First-principles data

When Zn₄Ta₂N [#174] is calculated with r2SCAN meta-GGA, the net spin moment is 0.00 μB per atom. We ran r2SCAN meta-GGA on Ta₂₀KTe₁₀ [#87] and found that its net spin moment is 0.00 μB per atom. When K3CrMn2P3 [Cmme] is calculated with r2SCAN meta-GGA, the net spin moment is 0.00 μB per atom. We ran r2SCAN meta-GGA on MoCa₃O₅ [#143] and found that its net spin moment is 0.00 μB per atom. When Pb₄Sr₁₂Po₃Te₁₃ [#229] is calculated with r²SCAN+rVV10, the net spin moment is 0.00 μB per atom. When Ni₉Ge [#123] is calculated with DFT (PBEsol) (remark: the magnetic order is undecided), the net spin moment is 0.43 μB per atom. When Bi₃Ag₅Sr [#62] is calculated with r2SCAN meta-GGA, the net spin moment is 0.00 μB per atom. When PdCuTe₃ [#166] is calculated with r²SCAN+rVV10, the net spin moment is 0.00 μB per atom. We ran r2SCAN meta-GGA on BaYO₄B [#187] and found that its net spin moment is 0.00 μB per atom. We ran r2SCAN meta-GGA on GaTi₃B₈ [#191] and found that its net spin moment is 0.00 μB per atom. We ran r2SCAN meta-GGA on V₃TaSr₄O₁₂ [#229] (remark: the magnetic order is undecided) and found that its net spin moment is 0.00 μB per atom. We ran r2SCAN meta-GGA on Ti₇Ge [#59] (remark: the magnetic order is undecided) and found that its net spin moment is 0.00 μB per atom. We ran r2SCAN meta-GGA on IrMn₂₂B₆ [#225] and found that its net spin moment is 0.25 μB per atom. We ran r2SCAN meta-GGA on Mg₃BaO₄ [#194] and found that its net spin moment is 0.00 μB per atom. When MoV₂S₆ [#194] is calculated with r²SCAN+rVV10 (remark: the magnetic order is undecided), the net spin moment is 0.21 μB per atom. We ran r2SCAN meta-GGA on TiIr3 [R-3m] and found that its net spin moment is 0.00 μB per atom. We ran r²SCAN+U on TiHfAuO₅ [#1] and found that its net spin moment is 0.00 μB per atom. When Y₅C [#87] is calculated with r2SCAN meta-GGA, the net spin moment is 0.00 μB per atom. We ran r2SCAN meta-GGA on SrGeO₂ [#57] and found that its net spin moment is 0.00 μB per atom. We ran HSE06 hybrid DFT on zabuyelite (lithium carbonate) [#15] and found that its net spin moment is 0.00 μB per atom. We ran r²SCAN+rVV10 on GaZnSe₂ [#121] and found that its net spin moment is 0.00 μB per atom. We ran r2SCAN meta-GGA on V2MnIn5 [P4/mbm] and found that its net spin moment is 0.00 μB per atom. When W₂ZnBaTe₆ [#2] is calculated with r2SCAN meta-GGA, the net spin moment is 0.00 μB per atom. We ran r²SCAN+rVV10 on Cu3PdSbSe5 [P4mm] and found that its net spin moment is 0.00 μB per atom. When scandium antimonide [#194] is calculated with r2SCAN meta-GGA, the net spin moment is 0.00 μB per atom. When ZrAsP [#62] is calculated with r²SCAN+rVV10, the net spin moment is 0.00 μB per atom. We ran r²SCAN+rVV10 on SnHgSr [#186] and found that its net spin moment is 0.00 μB per atom. When Mn₃Sb₂ [#115] is calculated with r2SCAN meta-GGA, the net spin moment is 1.00 μB per atom. When PtLa₂Ge₂ [#109] is calculated with DFT (PBEsol), the net spin moment is 0.00 μB per atom. When molybdenum pentoxide [#85] is calculated with r²SCAN+U, the net spin moment is 0.00 μB per atom. When Mn₄LiC₃ [#123] is calculated with r2SCAN meta-GGA (remark: the magnetic order is undecided), the net spin moment is 0.00 μB per atom. We ran r²SCAN+rVV10 on Ga₃Cd₂P₃Se₂ [#44] and found that its net spin moment is 0.00 μB per atom.